We ran r²SCAN+rVV10 on potassium tin sulfide (K₃SnS₃) in C2/m, monoclinic and found that its volume is 30 Å³/atom.
We ran r²SCAN+rVV10 on cesium sodium gallium phosphide (Cs₂NaGaP₂) in Ibam, orthorhombic and found that its volume is 29 Å³/atom.
We ran r2SCAN on BaSnP in P4/nmm and found that its volume is 33 Å³/atom.
We ran r2SCAN on YbSiF₆ in R3̄m, rhombohedral and found that its volume is 11 Å³/atom.